DFT results

We ran r2SCAN meta-GGA on NaCaRh4Ge4 [P4/mmm, tetragonal] and found that its worst-axis resistivity scaling figure of merit ρ0 × λ is 20.0 ×10⁻¹⁶ Ω m².
We ran r2SCAN+U on K3Ce2EuO6 [C2/m] and found that its worst-axis resistivity scaling figure of merit ρ0 × λ is 432 ×10⁻¹⁶ Ω m² and its transport spin polarisation is 100 %.
When Ir2NbGa [I4/mmm, tetragonal] is calculated with r2SCAN meta-GGA, the worst-axis resistivity scaling figure of merit ρ0 × λ is 44.2 ×10⁻¹⁶ Ω m².
When Ce6Pa4O19 [Cm, monoclinic] is calculated with r2SCAN meta-GGA, the worst-axis resistivity scaling figure of merit ρ0 × λ is 788 ×10⁻¹⁶ Ω m² and the transport spin polarisation is 95 %.
When ZnAl2 [Pnma, orthorhombic] is calculated with r2SCAN meta-GGA, the worst-axis resistivity scaling figure of merit ρ0 × λ is 6.83 ×10⁻¹⁶ Ω m².
When LaPdPtZn [R3m] is calculated with r2SCAN meta-GGA, the worst-axis resistivity scaling figure of merit ρ0 × λ is 26.8 ×10⁻¹⁶ Ω m².
When La2Zn2Al [C2/m, monoclinic] is calculated with r2SCAN meta-GGA, the worst-axis resistivity scaling figure of merit ρ0 × λ is 32.7 ×10⁻¹⁶ Ω m².
When Pd2Pt5In [Pbam] is calculated with r2SCAN meta-GGA, the worst-axis resistivity scaling figure of merit ρ0 × λ is 12.9 ×10⁻¹⁶ Ω m².